Computed values

Q: What does DFT (PBEsol) give for hexagonal Ta6FeP2 (P-62m) (remark: without LO-TO splitting)?
A: The top optical phonon is 361 cm⁻¹.

Q: What does MACE-MPA-0 (machine-learned potential) give for rhombohedral BaZnGe2O6 (R-3) (remark: without LO-TO splitting)?
A: The top optical phonon is 596 cm⁻¹.

Q: What does PET-MAD-S 1.6 (machine-learned potential) give for tetragonal LiAlSe2 (I4/mcm) (remark: without LO-TO splitting)?
A: The top optical phonon is 421 cm⁻¹.

Task: estimate the PET-OMat-S (machine-learned potential) result for triclinic Pd2Pt13 (P-1) (remark: without LO-TO splitting).
Answer: top optical phonon 186 cm⁻¹

Task: estimate the DFT (PBEsol) result for hcp Sn (remark: without LO-TO splitting).
Answer: top optical phonon 109 cm⁻¹
When Sn (β-Sn, I41/amd) is measured, the highest zone-centre phonon is 126.6 cm⁻¹ (Γ5 mode, zero-pressure value of fit to pressure data, Raman spectroscopy).

Task: estimate the PET-OMat-S (machine-learned potential) result for cubic Hf2Co6C (Fm-3m) (remark: without LO-TO splitting).
Answer: top optical phonon 611 cm⁻¹

Q: What does PET-OMat-S (machine-learned potential) give for TaTiCo4Mo2 (P-4m2) (remark: without LO-TO splitting)?
A: The top optical phonon is 257 cm⁻¹.

Task: estimate the PBEsol0+SOC result for GaAsO3 (R3m) (remark: without LO-TO splitting).
Answer: top optical phonon 804 cm⁻¹

Q: What does PET-OMat-S (machine-learned potential) give for rhombohedral ordered Sn0.2Si0.8C (R3m) (remark: without LO-TO splitting)?
A: The top optical phonon is 913 cm⁻¹.

Task: estimate the r2SCAN+D3(BJ) result for triclinic C10H8BI2N2 (P-1) (remark: without LO-TO splitting).
Answer: top optical phonon 3211 cm⁻¹

Q: What does DFT (PBEsol) give for trigonal CsKZn2P2 (P-3m1) (remark: without LO-TO splitting)?
A: The top optical phonon is 321 cm⁻¹.

Q: What does PET-OMat-S (machine-learned potential) give for orthorhombic SrRu2Ga5 (Immm) (remark: without LO-TO splitting)?
A: The top optical phonon is 298 cm⁻¹.

Task: estimate the DFT (PBEsol) result for orthorhombic IrCoZn6 (Pmm2) (remark: without LO-TO splitting).
Answer: top optical phonon 249 cm⁻¹

Task: estimate the MACE-MPA-0 (machine-learned potential) result for orthorhombic BaPt2Si (Pmmn) (remark: without LO-TO splitting).
Answer: top optical phonon 325 cm⁻¹

Task: estimate the MACE-MPA-0 (machine-learned potential) result for monoclinic Zn2Ta3O8 (C2/m) (remark: without LO-TO splitting).
Answer: top optical phonon 617 cm⁻¹

Task: estimate the SevenNet-0 (machine-learned potential) result for tetragonal HfWO4 (I-4m2) (remark: doubtful: it relaxed to a cell whose proportions differ from the given one's by over 8%; without LO-TO splitting).
Answer: top optical phonon 446 cm⁻¹

Task: estimate the MACE-MPA-0 (machine-learned potential) result for orthorhombic Nb3W3Mo2 (Cmm2) (remark: without LO-TO splitting).
Answer: top optical phonon 230 cm⁻¹

Task: estimate the SevenNet-l3i5 (machine-learned potential) result for monoclinic Be2Si2NAs3 (C2) (remark: without LO-TO splitting).
Answer: top optical phonon 677 cm⁻¹

Task: estimate the GFN1-xTB (tight binding) result for orthorhombic PbGe2Si5 (Pmm2) (remark: without LO-TO splitting).
Answer: top optical phonon 423 cm⁻¹

Q: What does MACE-MPA-0 (machine-learned potential) give for tetragonal Pb3CGe2 (P-4m2) (remark: without LO-TO splitting)?
A: The top optical phonon is 355 cm⁻¹.

Task: estimate the PET-MAD-S 1.6 (machine-learned potential) result for Mg2PbF6 (P-31m) (remark: without LO-TO splitting).
Answer: top optical phonon 459 cm⁻¹

Task: estimate the EAM (force field) result for monoclinic Pd7Ag4 (C2/m) (remark: without LO-TO splitting).
Answer: top optical phonon 197 cm⁻¹

Task: estimate the DFT-LDA result for rhombohedral Cs2K2HgSb2 (R-3m) (remark: without LO-TO splitting).
Answer: top optical phonon 216 cm⁻¹

Q: What does SevenNet-l3i5 (machine-learned potential) give for FeCoPdNi (P2/m) (remark: without LO-TO splitting)?
A: The top optical phonon is 296 cm⁻¹.

Q: What does DFT-LDA give for Cs2PdH6 (Fm-3m) (remark: without LO-TO splitting)?
A: The top optical phonon is 1967 cm⁻¹.

Q: What does DFT (PBEsol) give for monoclinic BeCd2Te2Se (Cm) (remark: without LO-TO splitting)?
A: The top optical phonon is 472 cm⁻¹.

Task: estimate the rev-vdW-DF2 result for cubic Li2RhGa (F-43m) (-1.2% (001) biaxial strain) (remark: without LO-TO splitting).
Answer: top optical phonon 441 cm⁻¹

Task: estimate the r2SCAN meta-GGA result for KScSSe (R3m) (remark: without LO-TO splitting).
Answer: top optical phonon 314 cm⁻¹

Task: estimate the HSE06 hybrid DFT result for tetragonal SrPd2Pb2 (P4/nmm) (remark: without LO-TO splitting).
Answer: top optical phonon 150 cm⁻¹

Q: What does MACE-MPA-0 (machine-learned potential) give for trigonal Pb4Hg4S7Se (P3m1) (remark: without LO-TO splitting)?
A: The top optical phonon is 241 cm⁻¹.

Task: estimate the DFT (PBEsol) result for orthorhombic Mg2CdSnSe4 (Pmm2) (remark: without LO-TO splitting).
Answer: top optical phonon 232 cm⁻¹

Q: What does DFT (PBEsol) give for tetragonal Lu2SbO2 (I4/mmm) (remark: without LO-TO splitting)?
A: The top optical phonon is 575 cm⁻¹.